Within r²SCAN, for the best-conducting or the mean polarisation, Y3PtTeI2 (space group R3m) (wavelength: 633, thickness: 10) (remark: above a zero of ε1 at 1.97 eV that is too damped to count) is found to have a lowest plasmon resonance energy (max-conductivity or avg. polarization) of 15.40 eV.